DFT results

Crystal & Symmetry & Case & Method & Result & experimental value \\
\hline
hexagonal close-packed metallic lithium & - & +3.6% shear, axes [11$\bar{2}$0] and [1$\bar{1}$00] & PBE & nearest-neighbor distance averaged over all atoms 3.007 Å; minimum first-shell distance around Li 3.007 Å; longest Li–X distance (X = first-shell neighbor) 3.102 Å & - \\
Ga$_3$InMg$_2$O$_8$ & R$\bar{3}$m & (0001) plane strained biaxially by +1.6%, remaining dimensions unchanged & PBEsol & nearest-neighbor distance averaged over all atoms 2.029 Å; minimum first-shell distance around Ga 2.020 Å; longest Ga–X distance (X = first-shell neighbor) 2.071 Å & - \\
ordered TiS$_{1.5}$Te$_{0.5}$ & R$\bar{3}$m & cell parameters taken from Sn$_2$S$_3$Te & PBEsol & nearest-neighbor distance averaged over all atoms 2.543 Å; average Ti-site bond length (6 nearest neighbors) 2.571 Å & - \\
CsCl-type CaTl & Pm-3m & - & PBEsol & nearest-neighbor distance averaged over all atoms 3.311 Å; lattice parameter along the a axis 3.823 Å; average Tl-site bond length (8 nearest neighbors) 3.311 Å & a = 3.847 Å (CsCl type) \\
ZnPTe3 & R-3 & on the lattice of MnPTe3 & rev-vdW-DF2 & nearest-neighbor distance averaged over all atoms 2.495 Å; average Zn-site bond length (6 nearest neighbors) 2.820 Å & - \\
TiWSe$_3$Te & - & 2D form, biaxial in-plane strain ε = -1.5% & PBE & nearest-neighbor distance averaged over all atoms 2.577 Å; geometric thickness (center to center of the outermost atoms) 3.562 Å; minimum first-shell distance around W 2.549 Å; longest W–X distance (X = first-shell neighbor) 2.730 Å & - \\
Zn$_2$CdMgO$_4$ & P3m1 & (0001) plane strained biaxially by -1.5%, remaining dimensions unchanged & PBE & nearest-neighbor distance averaged over all atoms 1.998 Å; minimum first-shell distance around Mg 1.973 Å; longest Mg–X distance (X = first-shell neighbor) 1.994 Å & - \\
copper cobalt tin selenide (Cu$_2$CoSnSe$_4$) & C2 & (001) plane strained biaxially by +3%, remaining dimensions unchanged & PBE & nearest-neighbor distance averaged over all atoms 2.475 Å; minimum first-shell distance around Sn 2.672 Å; longest Sn–X distance (X = first-shell neighbor) 2.689 Å & - \\